According to HISS, W$_{3}$Au (space group Pm-3n, no. 223) (-1.6% uniaxial strain along [111]) (remark: doubtful) has a density of states N(E) averaged over approximately E$_{F}$ ± 0.2 eV of 0.540 states/eV per atom and a strain energy of -1.248 meV per atom.

According to r²SCAN, Sc$_{3}$VRu$_{4}$ (space group R-3m, no. 166) (+0.75% biaxial strain in the (0001) plane) has a density of states N(E) averaged over approximately E$_{F}$ ± 0.2 eV of 0.534 states/eV per atom, a strain energy of 1.340 meV per atom and a mean in-plane stress (negative in compression) of 1.952 GPa.